Within r2SCAN-L, rhombohedral MgCdZn2Te4 [R3m, No. 160] is found to have a hole mass (harmonic mean over directions) of 0.320 m_e.
Within r2SCAN, tetragonal YScInN3 [I4mm, No. 107] is found to have a hole mass (harmonic mean over directions) of 0.404 m_e.
Within LDA, orthorhombic Li2CdCl2Br2 [Cmmm, No. 65] (remark: doubtful) is found to have a hole mass (harmonic mean over directions) of 0.741 m_e.
MgGa2S4 [P-42m] was studied in PBEsol (remark: doubtful), where its hole mass (harmonic mean over directions) equals 1.027 m_e.
monoclinic Ca2Sc2O5 [C2/m, No. 12] was studied in WC (remark: doubtful), where its hole mass (harmonic mean over directions) equals 1.418 m_e.
Within r2SCAN, trigonal MgLaAgP2 [P3m1, No. 156] is found to have a hole mass (harmonic mean over directions) of 0.393 m_e, a shear modulus (Hill average) of 46.20 GPa, a Young's modulus (Hill average) of 115.5 GPa, an elastic constant C11 of 145.0 GPa and an elastic constant C12 of 42.69 GPa.
orthorhombic BAl3P3Sb [Amm2, No. 38] was studied in SOGGA, where its hole mass (harmonic mean over directions) equals 0.287 m_e, its shear modulus (Hill average) equals 48.77 GPa, its Young's modulus (Hill average) equals 123.6 GPa, its Poisson's ratio (Hill average) equals 0.268 and its Vickers hardness (empirical estimate) equals 7.364 GPa.
Within r2SCAN, tetragonal Ag2CdGeTe4 [I-4, No. 82] is found to have a hole mass (harmonic mean over directions) of 0.132 m_e.